DFT results

HfO2(-111) (monoclinic, chlorinated surface, 9.2 Cl/nm²), reaction Hf* + 4 Cl* + 3 H2(g) → Hf vacancy + HfH3Cl(g) + 3 HCl(g) at a top Hf atom (originally bonded to 4 O and 3 Cl), 1.31 nm² cell by r²SCAN+rVV10 (remark: this method missed its lab check on which materials etch; includes the strain of a crowded layer; may include a rearrangement of the surface) => overall reaction energy per atom removed 8.04 eV
fluorinated bixbyite In2O3(111), F areal density 3.4 × 10¹⁴ cm⁻², reaction In* + 3 F* + 2 HI(g) → In vacancy + InFI2(g) + 2 HF(g) at a top In atom (originally bonded to 3 O and 3 F), 1.78 nm² cell by ωB97M-V//r²SCAN+rVV10 (remark: r2SCAN+rVV10 missed its lab check on which materials etch) => overall reaction energy per atom removed 4.66 eV